Simulation summary

## La2PdCuO6 (R-3)
SevenNet-l3i5 (machine-learned potential) results
formation energy: -2.0 eV per atom

## CsTaCl3 (P63/mmc)
HSE06 results
remark: doubtful: it includes the strain energy of another functional's geometry
formation energy: -1.3 eV per atom

## Sc2Sn (P4/nmm)
OFR2 results
formation energy: -0.6 eV per atom

## MgZr4Co5 (P4/mmm)
MS1 results
remark: doubtful
formation energy: -0.4 eV per atom

## Ti2NbMn3 (P4/mmm)
LDA results
formation energy: -0.3 eV per atom

## PtTi (R-3m)
r2SCAN results
formation energy: -0.6 eV per atom

## C5H10N2O2 (C2/c)
PBEsol results
remark: doubtful: it includes the strain energy of another functional's geometry
formation energy: -0.3 eV per atom

## Nb2CoNiSi4 (Pm)
HSE06 results
formation energy: -0.5 eV per atom